Calculated properties

Within PBEsol, PtVMn4C2 (Immm) is found to have an elastic Debye temperature θD of 627.1 K.
Within PBEsol, a film, in (111) orientation, of Sn3Yb (approximately 11 Å thick) is found to have a work function of 3.9 eV.